Crystal	Symmetry	System	Theory	Remark	Result
amorphous In-Ga-Zn oxide (In:Ga:Zn = 5:1:6)	-	O atom (neighbours Zn at 1.96 Å (which has 4 O), Zn at 2.02 Å (4 O), In at 2.09 Å (4 O), Zn at 2.10 Å (4 O); 2.3 Å from the defect) at an O vacancy (charge 0; the missing O was bonded to 2 In and 2 Zn; nearest metals Zn at 2.1 Å, In at 2.3 Å, Zn at 2.3 Å, In at 2.5 Å and Zn at 2.9 Å), 1 eV broadening, energy scale calibrated to ZnO's measured peak	LAK with a full core hole on r²SCAN geometries	not checked against measurements; a learned potential made the glass; it may ionize in a larger cell	maximum cross-section σ_max of the 1st of 3 O K-edge absorption peaks 0.81 Mb; cross section at the 2nd of 3 maxima in the O K-edge NEXAFS 0.79 Mb; oxygen K-edge X-ray absorption cross section at peak 3 of 3 0.53 Mb
4H-SiC	P6_3mc	interstitial oxygen (O_i), 4H polytype, charge +1, spin 1/2, about Cs symmetry, nucleus: C with 4 Si at 1.86 to 1.93 Å, 3.07 Å from the atom with the most spin, mean of 2 alike	HSE06	-	A_iso(¹³C) 7.15 MHz; b(¹³C) (where A∥ = a + 2b) 1.83 MHz; net spin within the atom's Voronoi cell 0.015 electrons; site-projected net spin of s character (PAW sphere) 0.001 electrons; p contribution to the site's PAW-sphere spin magnetisation 0.007 electrons
amorphous Si3N4 surface terminated with 4.3 NH2 and 4.3 NH per nm²	-	etch step (*N)3SiF + H2O(g) → (*N)2SiF(OH) + *NH (H2O breaking the Si-N back bond), at the Si that starts bonded to F at 1.61, N at 1.74, N at 1.74 and N at 1.75 Å, whose 1.74 Å bond breaks, 1.16 nm² cell	HSE06-D3(BJ)//r²SCAN+rVV10	not checked against measurements; its edge-sharing tetrahedra may be unusually reactive; one patch of a glass that a learned potential made; one site of one small amorphous model; the surface is metastable, as it has a lower form	reaction energy from separated reactants to product -0.64 eV
third transition state in the aqueous cleavage of the Si-O bond of SiF3-OB(OH)3⁻ (a cluster model of borosilicate glass) by water (helped by H3PO4)	-	3 further explicit waters, etchant at 1 mol/L, associative path; at this point: H transfer	B3LYP-D4/C-PCM	-	distance between the central Si and the leaving O 1.814 Å; magnitude of the imaginary wavenumber 704 cm^-1
bilayer of a-ZrO2 on top of a-Al2O3	-	Zr atom (bonded to 7 O at 2.04 to 2.31 Å; 2.9 Å from the defect's centre; 3.1 Å into the amorphous ZrO2 from the interface) at an O vacancy (charge +1; spin moment 1 μB; 1.7 Å into the amorphous ZrO2 from the interface) in a stack	r²SCAN ΔSCF on HSE06 geometries	atoms' shifts narrowly missed their lab check; one small model of the interface; the mean of any spin-split line; includes a wider rearrangement of the stack; the carrier is trapped on other atoms nearby; includes a move of the unpaired electrons, which photoemission may not show	Zr 3d core-level shift relative to the same atom in the defect-free structure -0.58 eV
reaction CH3C(CH)CC(CH)CH3* + O* → CH3C(C)CC(CH)CH3* + OH* on the Ru(10-11) surface	-	-	harmonic transition-state theory on RPBE//rev-vdW-DF2	close to its periodic image, so may depend on the cell's size	200 °C forward rate constant per site at unit coverages, log10(k/s⁻¹) -0.2; 300 °C forward rate constant per site at unit coverages, log10(k/s⁻¹) 2.2; 400 °C forward rate constant per site at unit coverages, log10(k/s⁻¹) 3.9; log10 k_b (s⁻¹ per site, unit coverages) at 300 °C 4.7
gas-phase dissociation GaCpCl2 → GaCpCl + Cl	-	-	r²SCAN-D4//ωB97X-D3(BJ)	not checked against measurements	dissociation energy at 0 K 4.13 eV
first transition state in the aqueous cleavage of the Si-O bond of SiF3-OB(OH)3⁻ (a cluster model of borosilicate glass) by acid hydrolysis with H3O⁺	-	3 further explicit waters, etchant at 1 mol/L, associative path; at this point: Si-O forms	B3LYP-D4/C-PCM	-	distance between the central Si and the leaving O 1.570 Å; magnitude of the imaginary wavenumber 66 cm^-1; d(Si–O) of the forming bond 2.467 Å; angle between the incoming and leaving groups at the reaction center 80 °
silicon at the coincidence-lattice interface of rhodium (111) with the nitrogen-terminated (0001) face of WC-type TaN	-	one solute atom per 1.00 nm², matched at 16:13 surface cells, rotated by 13.9°, TaN strained by 1.5% and 1.5%	RPBE	the same calculation in r2SCAN missed its lab check; an idealized interface, with no sites tried inside the TaN; the fracture surfaces are metastable	Rice-Wang embrittlement energy per solute atom, signed negative for embrittlers and positive for cohesion enhancers, solute ending up on the Rh fracture surface -0.24 eV
a-GaZnO (Ga:Zn = 2:1)	-	O atom (bonded to 2 Ga and 2 Zn at 1.83 to 2.19 Å), defect-free, quenched sample 1	r²SCAN with semicore states	such values missed their lab check; a learned potential made the glass; the sign means little, as η is near 1	¹⁷O QCC (C_Q) 3.68 MHz
CF3CHO* → CF3CO* + H* on Rh(111)	-	-	rev-vdW-DF2	-	C-H separation at the saddle point for the dissociating bond 1.38 Å; abs(ν_imag) at the TS, rigid slab 125 cm^-1; total net Bader charge of the adsorbed species in the TS geometry -0.53 e; ZPE(TS) − ZPE(reactant state) -0.13 eV
VSi2	P6222	interstitial H, another low site, H next to 2 V and 2 Si, 1.62 Å from the nearest ideal Si site	r²SCAN+rVV10 on rescaled r²SCAN geometries	not checked against measurements	E − E_ref (no ZPE, ref. = most stable site in r2SCAN, with H adjacent to 2 V + 2 Si) 0.22 eV
dissociative electron ionisation of an isolated Si2HCl5 molecule giving neutral Si(SiCl3)Cl2, H⁺ and 2 outgoing electrons	-	parent molecule: pentachlorodisilane	CCSD(T)//ωB97X-D3(BJ)	not checked against measurements	thermochemical onset at 0 K 17.37 eV
gas-phase dissociative ionization e⁻ + dmamp → CH2NMe2⁺ + Me2CO + 2 e⁻	-	parent molecule: 1-dimethylamino-2-methyl-2-propoxyl radical	ωB97M-V//ωB97X-D3(BJ)	not checked against measurements	thermochemical onset at 0 K 5.22 eV
wurtzite AlN with 33.3% Lu on the cation sublattice	-	stress-free, one quasi-random Al32Lu16N48 cell	r²SCAN+rVV10	-	average volume per cation 24.26 Å³; ratio of the c to the a lattice parameter 1.543; internal parameter u averaged over the cell 0.3924
reaction cyclo[CH(SiCl2)CHCHCHCH]* → cyclo[CH(SiCl)CHCHCHCH]* + Cl* on Si-terminated CoSi2(111)	-	-	RPBE//rev-vdW-DF2	not checked against measurements	reaction energy at infinite separation of the adsorbed species 0.01 eV